DFT results

Within r2SCAN on r2SCAN+rVV10 geometries, a free-standing (112) film of 8 cation layers cut from tetragonal (P42/nmc) ZrO2 (indexed on a 3.6 × 3.6 × 5.2 Å cell, with 3 × (O replaced by NH) on each face per 37 Å² cell) (remark: not checked against measurements; sensitive to the arrangement of H) is found to have a magnitude of the vacuum potential step across the slab of 0.00 eV.
Within RPBE ΔSCF on r2SCAN+rVV10 geometries, a C atom (in C8H21N2Si; bonded to 3 H and C; one of 6 alike) of reacted SiH2(NHtBu)2 (split into C8H21N2Si (on Si and Ti) and H (on Si)) on clean (001) face of TiSi2 in the C54 structure (surface coverage 0.64 nm⁻²) (remark: its lab check passed, but had no case like this; the thin slab distorts; the surface is metastable, as it has a lower form; other products may be lower; the hole is probably overscreened in this small cell) is found to have a C 1s core-electron binding energy (CEBE) from EF on a scale anchored to one measured line of 285.29 eV.